crystal	space group	system	functional	result
fcc Ir	Fm-3m	(001) surface, 7.7 Å film	DFT (PBE)	D(E) averaged from about 0.2 eV below to about 0.2 eV above E$_{F}$ 1.442 states/eV per atom
La$_{2}$O$_{2}$Se	P-3m1	neutral La vacancy, 30-atom cell, from the pure elements	DFT (PBEsol)	formation enthalpy 11.06 eV